1. NbW8 (I4/mmm): DFT (r2SCAN) enthalpy of formation -0.03 eV/atom
2. PbS2 (lead(IV) sulfide), film with its surfaces parallel to the (010) planes, about 10 Å thick, with Sn for the outermost Pb: DFT-PBEsol VBM depth below vacuum 4.43 eV
3. ordered Mg0.2Zn0.8Rh (P4/mmm, #123): DFT-PBEsol compression modulus 179 GPa
4. Zr2Ta3C5 (I4/mmm, #139), (001) facet, 11.3 Å film: DFT (r2SCAN) electronic DOS in a window of about ±0.2 eV centered on the Fermi energy 0.293 states/eV per atom
5. Cs6OTe2 (Fm-3m), As substituting for Te, 25% As: BEEF-vdW total magnetization of the cell 1 Bohr magnetons
6. IrCoNiAl3 (Amm2, #38), (010) facet, 8.2 Å film: hybrid DFT (HSE06) maximum spin magnetic moment on a single atom 1.702 Bohr magnetons
7. Y3PtPd2Sn3 (P-62m, #189): DFT-PBEsol (remark: without LO-TO splitting) highest phonon wavenumber at q = 0 (without LO–TO splitting) 184 cm⁻¹
8. MgScAu2Si2 (P-6m2): r2SCAN+SOC volume 17.4 Å³ per atom
9. TbAgTe2 (P-421m, #113), (100) facet, 6.9 Å film: DFT-PBEsol (remark: not the ground state) magnetic moment 1.50 μB/atom
10. TiTaNbRh (F-43m, #216), (110) facet, 4.5 Å film: DFT (r2SCAN) work function 4.31 eV
11. TiCl2, Zr substituting for Ti in a sheet, 1 in 12: DFT (r2SCAN) electron affinity (EA) 3.33 eV
12. Zr6VNiO2 (Amm2, #38): DFT (r2SCAN) magnetic moment 0.15 μB/atom
13. MgZr3Rh4 (R-3m, #166): rMS-RPBEl electronic DOS in a window of about ±0.4 eV centered on the Fermi energy 0.747 states/eV per atom
14. Sc3BC3 (P4/mmm, #123): hybrid DFT (HSE06) electronic DOS in a window of about ±0.4 eV centered on the Fermi energy 0.164 states/eV per atom
15. TiNb2B2 (P4/mbm, #127): MACE-MPA-0 (machine-learned potential) volume 12.3 Å³ per atom
16. GaInAs2 (Pmc21), (110) surface, 10.7 Å film: DFT (LDA) electron affinity (EA) 4.45 eV
17. RaGa2SiSe6 (P1), neutral H interstitial, 30-atom cell: DFT (r2SCAN) total magnetization of the cell 1 Bohr magnetons, maximum spin magnetic moment on a single atom 0.342 Bohr magnetons
18. Pb4SnSeTe4 (R-3m, #166), Ge on the Sn site (Ge_Sn), 1 in 4: DFT (r2SCAN) substitution energy E_sub 0.69 eV
19. famatinite (Cu3SbS4), Te on the Sb site (Te_Sb), 1 in 4: hybrid DFT (HSE06) electronic DOS in a window of about ±0.4 eV centered on the Fermi energy 0.089 states/eV per atom
20. Y4GeBi2Te (P2/m, #10), Sb on the Te site (Sb_Te), 1 in 4: DFT (r2SCAN) lattice constant a 7.591 Å, unit cell dimension b 4.358 Å, cell length c 7.580 Å, mean distance between the dopant and its 6 nearest neighbours 3.067 Å, atomic volume change ΔΩ/Ω_0 0.081 %
21. NbRu5Al4 (P4/mmm, #123), (101) facet, 8.9 Å film: DFT-PBEsol electronic DOS in a window of about ±0.2 eV centered on the Fermi energy 0.657 states/eV per atom
22. Zr3TaSe8 (R-3m, #166), 2D sheet, 2 layers: rVV10 cleavage energy E_cl 0.39 J m⁻²
23. ZrS (P4/nmm), Sc substituting for Zr, 1 in 16: OFR2 substitution energy E_sub -0.66 eV
24. L21 TiCo2Al, Y on the Ti site (Y_Ti), 1 in 8: r2SCAN+rVV10 substitution energy E_sub 2.20 eV